Computed values

CaYHg2 in #225 was studied in r2SCAN with the coupling to phonons, where its electronic specific heat coefficient γ calculated with r2SCAN equals 7.30 mJ/(mol K²).